DFT results

With r2SCAN, we obtain for the (110) surface of chalcopyrite ZnGeP2 [I-42d] (ending in ZnGeP2 over ZnGeP2) a shift of the outer Zn atoms toward the vacuum, relative to the slab midplane of -0.40 angstrom and a shift of the outer Ge atoms toward the vacuum, relative to the slab midplane of -0.42 angstrom.

With r2SCAN with HSE06 band edges, we obtain for a germanium antisite on the calcium site in CaGeO3 perovskite [Pnma, no. 62] (remark: further charges may be stable) a zero-phonon transition energy for hole capture by the q = 0 defect of 2.33 eV, a reorganization energy for hole capture by the q = 0 defect of 1.39 eV, an average phonon energy for hole capture in charge state 0 of 41 meV, a Huang–Rhys factor (lower bound) for hole capture in the 0 charge state of 34.0, a classical activation energy for non-radiative capture of a hole by the defect with charge 0 of 0.16 eV and a peak emission energy E_em for hole capture at charge 0 (if radiative) of 0.94 eV.

With RPA+ on r2SCAN's orbitals, we obtain for Sc migration by the vacancy mechanism in Ga2O3 (β-phase, on Ga's site, paired with a vacancy of Ga, charge -3) (remark: r2SCAN's barrier changed by -0.47 eV from the smaller supercell to the larger, so it may not be converged in the cell's size; this method missed its lab check) a migration energy E_m parallel to [0 1 0] of 1.95 eV.

With r2SCAN, we obtain for a (111)-oriented surface of CeRh3B [Pm-3m, no. 221] (outermost layer CeRh3, subsurface B) an electron work function of 4.01 eV.

Calculations on Si on Ga's site in Ga2GeTe [I-42d] (in the growth that favours it most) with r2SCAN+rVV10 with HSE06 band edges yield a ΔH_f (E_F = E_VBM + E_g/2) of 1.17 eV.

With HSE06, we obtain for the sulfur vacancy in Zn3TeS2 [Cc, no. 9] (4a (0.4, 0.26, 0.64)) a (2+/0) thermodynamic transition level above the valence band edge of 1.21 eV, a (2+/0) thermodynamic transition level below the conduction band edge of 1.37 eV, a (0/2-) thermodynamic transition level above the valence band edge of 2.08 eV and a (0/2-) thermodynamic transition level below the conduction band edge of 0.50 eV.

Calculations on the calcium vacancy in CaB4S7 [Pmn21, no. 31] with r2SCAN with HSE06 band edges yield a (2+/1-) thermodynamic transition level above the valence band edge of 0.84 eV, a (2+/1-) thermodynamic transition level below the conduction band edge of 2.93 eV, a (1-/2-) thermodynamic transition level above the valence band edge of 1.13 eV and a (1-/2-) thermodynamic transition level below the conduction band edge of 2.65 eV.

With r2SCAN with HSE06 band edges, we obtain for nitrogen substituting for oxygen in BaZn2(PO4)2 [P21/c, no. 14] (4e position (0.23, 0.08, 0.8), grown under conditions most conducive to this defect) a formation energy at the VBM for charge state +1 of 1.35 eV, a formation energy at the VBM for charge state 0 of 2.47 eV and a formation energy at the VBM for charge state -1 of 5.36 eV.